Calculated properties

cubic indium phosphide (F-43m), PKA on the P sublattice, single 10.9 eV recoil event, 4 In nearest neighbours, 144-atom supercell at 0 K, initial velocity ~3° from [100] and 52° from the vector to one of those neighbours, aimed to miss the In atom 4.5 Å ahead by 1.9 Å; r2SCAN molecular dynamics; PKA kinetic energy at t = 4.05 fs 10.35 eV; PKA kinetic energy at t = 5.45 fs 9.94 eV; PKA kinetic energy at t = 8.35 fs 8.85 eV; PKA kinetic energy at t = 11.44 fs 7.56 eV; PKA kinetic energy at t = 18.47 fs 5.23 eV; PKA kinetic energy at t = 26.84 fs 3.95 eV
hexagonal gallium nitride (P6_3mc), PKA on the Ga sublattice, wurtzite phase, recoil atom with 4 N bonds, 192-atom simulation cell, 0 K, recoil direction [-0.7 1 -0.3 0.12] at 50° to a bonded neighbour, trajectory missing the Ga atom 3.1 Å ahead by 0.8 Å, one trajectory, 35.7 eV recoil; r2SCAN molecular dynamics; PKA kinetic energy at t = 5.66 fs 33.44 eV; PKA kinetic energy at t = 7.95 fs 31.73 eV; PKA kinetic energy at t = 11.46 fs 28.99 eV; PKA kinetic energy at t = 17.65 fs 22.25 eV; PKA kinetic energy at t = 26.18 fs 11.78 eV; PKA kinetic energy at t = 38.89 fs 7.35 eV
hexagonal silicon carbide (P6_3mc), PKA on the C sublattice, 4H phase, one MD run in a 192-atom cell at 0 K, primary knock-on atom at one of the nonequivalent lattice sites with 4 silicon neighbours, launched with 32.6 eV roughly 3° from [10-10] and 59° from head-on with a bonded atom, its line of flight missing the silicon atom 3.5 Å ahead by 0.7 Å; r2SCAN molecular dynamics; PKA kinetic energy at t = 2.46 fs 29.93 eV; PKA kinetic energy at t = 3.45 fs 28.14 eV; PKA kinetic energy at t = 4.99 fs 25.53 eV; PKA kinetic energy at t = 7.16 fs 22.21 eV; PKA kinetic energy at t = 10.71 fs 17.35 eV; PKA kinetic energy at t = 16.41 fs 6.78 eV